{"compound": "N,N'-dimethylacetamidine adsorbed on α-cristobalite SiO2(101) with 4.9 single silanols per nm²", "system": "coverage 0.61 per nm², reacted: C4H11N2 (with H from the surface, unbound)", "method": "ωB97M-V//r2SCAN+rVV10", "remark": "the same calculation in r2SCAN+rVV10 missed its lab check; other products may be lower", "reactive adsorption energy from the gas (negative if exothermic) [eV]": -1.29}
{"compound": "B2H6 adsorbed on fluorinated monoclinic HfO2(001), with 7.6 bridging F per nm²", "system": "coverage 0.95 per nm², reacted: 1 of its B on 1 O, 1 of its B on 1 Hf, 1 of its H on 1 Hf, rearranged, and in the adsorbate 1 B-H bond opened", "method": "RPBE-D3//r2SCAN+rVV10", "remark": "not checked against measurements; one of several forms of this termination; the surface is metastable, as it has a lower form; other products may be lower", "reactive adsorption energy from the gas (negative if exothermic) [eV]": -0.54}
{"compound": "SiH3Cl adsorbed on bare Si(100), with buckled dimers (p(2×2))", "system": "coverage 0.85 per nm², reacted: split into SiH3 (on Si) and Cl (on Si), 1 Si-Cl bond opened", "method": "RPBE-D3//r2SCAN+rVV10", "remark": "the same calculation in r2SCAN+rVV10 missed its lab check; other products may be lower", "reactive adsorption energy from the gas (negative if exothermic) [eV]": -2.04}